Simulation summary

| crystal | symmetry | system | theory | remark | result |
|---|---|---|---|---|---|
| rutile SnO2 | - | S–vacancy pair moving on the O sublattice, +2 charge state | HSE06 | - | migration barrier (along [0 0 1]) 2.19 eV; top of the highest hop in which the guest moves 2.11 eV |
| diamond-cubic Si | - | B–vacancy pair moving on the Si sublattice, neutral, unpaired electrons: 1 | r2SCAN | - | migration barrier (in all three dimensions) 2.48 eV; top of the highest hop in which the guest moves 2.48 eV |
| WSe2 | P63/mmc | La migration by the interstitial mechanism, bulk 2H, charge +3 | r2SCAN | r2SCAN's barrier changed by -0.38 eV from the smaller supercell to the larger, so it may not be converged in the cell's size | migration barrier (within the (0 0 1) plane) 1.72 eV |
| ZrO2 | - | Cl migration by the interstitial mechanism, monoclinic, charge +1 | r2SCAN | The r2SCAN search in 96 sites also met a path whose top is at only about 1.2 eV; this method missed its lab check | migration barrier (within the (1 0 0) plane) 1.46 eV |
| rutile GeO2 | - | O vacancy hopping, +2 charge state | CCSD(T) embedded in RPA+ | not checked against measurements | migration barrier (one hop, over the second shortest distance, 2.68 Å) 1.73 eV |
| HfO2 | - | Hf migration by the vacancy mechanism, monoclinic, charge -4 | RPA+ on r²SCAN's orbitals | not checked against measurements | migration barrier (one hop, over the second shortest distance, 3.42 Å) 3.11 eV |
| wurtzite GaN | - | migration of the Ag interstitial, +1 charge state | RPA+ on HSE06's orbitals | this method missed its lab check | migration barrier (within the (0 0 1) plane) 0.26 eV |
| diamond-cubic Ge | - | migration of the B interstitial, +1 charge state | r2SCAN | - | migration barrier (in all three dimensions) 0.54 eV |